1. intermetallic Mo₃W₂Ru (P4/mmm, tetragonal), constrained to the Ta₃W₂Ru lattice: WC density of states within about 0.2 eV of the Fermi energy 1.022 states/eV per atom
2. Ag₂CdPbS₂Se₂ (Fmm2, orthorhombic), shear strain of +3.6% between the [100] and [010] directions: v2-sregTM density of states within about 0.2 eV of the Fermi energy 0.110 states/eV per atom
3. intermetallic V₃Cu₂ (I4/mmm, tetragonal): LAK density of states within about 0.2 eV of the Fermi energy 0.673 states/eV per atom
4. NbIr2 (I4/mmm): HSE06 hybrid DFT (remark: doubtful: it relaxed to a cell whose proportions differ from the given one's by over 8%) density of states within about 0.2 eV of the Fermi energy 1.028 states/eV per atom, avg. Fermi velocity v_F 2.885 10⁵ m/s, elastic modulus C11 49.81 GPa, elastic modulus C12 573.5 GPa, elastic modulus C13 243.7 GPa, elastic modulus C33 206.7 GPa
5. LiZrSe₂ (lithium zirconium selenide) (P3̄m1, trigonal): TM density of states within about 0.2 eV of the Fermi energy 0.394 states/eV per atom, avg. Fermi velocity v_F 5.295 10⁵ m/s
6. VW2N3 (Cm), on the lattice of TaW2N3: HISS+SOC (remark: doubtful: the run may have ended in a false, metastable or unconverged electronic or spin state) density of states within about 0.2 eV of the Fermi energy 0.315 states/eV per atom
7. Ti₂GaN (titanium gallium nitride) (P6₃/mmc, hexagonal): DFT (PBEsol) density of states within about 0.2 eV of the Fermi energy 0.410 states/eV per atom
8. intermetallic ScAgZnAl (F4̄3m, cubic): HSE06 hybrid DFT density of states within about 0.2 eV of the Fermi energy 0.249 states/eV per atom, avg. Fermi velocity v_F 9.783 10⁵ m/s
9. intermetallic MnRuNiAl (F4̄3m, cubic), +1.5% axial strain in the [001] direction: WC density of states within about 0.2 eV of the Fermi energy 0.664 states/eV per atom, avg. Fermi velocity v_F 1.535 10⁵ m/s, spin polarization near the Fermi level 71.47 %, max. atomic spin moment m_s 3.040 Bohr magnetons
10. intermetallic IrPtSn₄ (P4/mmm, tetragonal): HSEsol+SOC density of states within about 0.2 eV of the Fermi energy 0.212 states/eV per atom
11. CuGaW₂O₆ (copper gallium tungsten oxide) (R3, rhombohedral): r2SCAN+SOC density of states within about 0.2 eV of the Fermi energy 0.512 states/eV per atom
12. B2 RuAl (Pm-3m), -4.5% uniaxial strain along [111]: rev-vdW-DF2 density of states within about 0.2 eV of the Fermi energy 0.764 states/eV per atom, avg. Fermi velocity v_F 5.677 10⁵ m/s, elastic strain energy 31.74 meV atom⁻¹, σ (uniaxial, tension positive) -17.77 GPa